Calculated properties

crystal & space group & system & theory & result & observed \\
\hline
stannite Cu2SiTe4Zn & - & at a pressure of 1.5 GPa & evGW0@r2SCAN & calculated minimum direct energy gap 1.019 eV & Cu2SiTe4Zn (tetragonal, I-42m) at ambient pressure: band gap = 1.47 eV \\
LaSc5O9 & Cm & -0.8% uniaxial strain along [010] & DFT (PBEsol) & calculated minimum direct energy gap 3.337 eV & - \\
CuAu-ordered CuAlSe2 & P-4m2 & +1.6% uniaxial strain along [110] & HSE06+D3 & calculated minimum direct energy gap 2.087 eV; E_strain 0.660 meV per atom; σ_uniaxial (tensile > 0) 0.673 GPa & unstrained CuAlSe2 (chalcopyrite, I-42d): band gap = 2.65 eV (110 K, direct) \\
3R-S2W & R3m, no. 160 & at a pressure of 2 GPa & HSEsol & calculated minimum direct energy gap 2.375 eV & S2W (3R, R3m) at ambient pressure: smallest direct gap = 2.06 eV (77 K, A exciton transition energy, exciton binding not added) \\
CsRbCa2As2 & P4mm & - & hybrid DFT (HSE06) & calculated minimum direct energy gap 2.260 eV & - \\
As2BaCdSr & Cmc2_1, no. 36 & (001) biaxial strain, ε∥ = -3%, ε⊥ = 0 & hybrid DFT (HSE06) & calculated minimum direct energy gap 1.295 eV; E_strain 20.87 meV per atom; ⟨σ∥⟩ (tension positive) -3.896 GPa & - \\
Ge2O7ScY & C2, no. 5 & - & GW (G0W0 from r2SCAN) & calculated minimum direct energy gap 6.572 eV & - \\
Mg2PN3 & Cmc21 & - & r2SCANh & calculated minimum direct energy gap 5.820 eV & - \\
BiCuSrTe3 & P2_1/m, no. 11 & lattice parameters set to BaCuBiTe3 values & SCAN0 & calculated minimum direct energy gap 1.957 eV & - \\
NaLiBe2Sb2 & P-3m1 & - & DFT (PBEsol) & calculated minimum direct energy gap 1.506 eV & - \\
ordered In0.6Ga0.4P0.8Sb0.2 & Cm, no. 8 & +1.5% shear deformation between [100] and [010] & DFT-LDA & calculated minimum direct energy gap 0.385 eV & - \\
F & R-3m, no. 166 & at a pressure of 4.5 GPa & RS-DDH & calculated minimum direct energy gap 8.759 eV & - \\